Crystal	Space group	Case	Functional	Remark	IP [eV]
Sr2PtSbO6	C2/m	(100) surface, ending in Sr over O, from the bulk band edges	DFT-HSE06	The ionisation energy lies outside the usual range, so it may be wrong	2.25
Ca4BiSbO	#107	(101) face, outermost layer Ca, subsurface Sb, from the bulk band edges	DFT-HSE06	-	3.34
Ca3BN3	#123	(110) face, outermost layer Ca3BN3, subsurface Ca3BN3, from the bulk band edges	DFT-r2SCAN	-	2.56
ilmenite-type LiNbO3	#148	(0001) face, outermost layer Li, subsurface 3 O, from the bulk band edges	DFT-r2SCAN	-	6.97